Computed values

Within PBEsol, MgZnGeO4 [Imma, #74] (+1% [100] uniaxial strain) is found to have a longest O–neighbour distance in the first coordination sphere of 2.146 Å and a ⟨ε_⊥⟩ of -0.280 %.

RuNbO4 [Cmmm, #65] was studied in PBE, where its longest O–neighbour distance in the first coordination sphere equals 2.046 Å.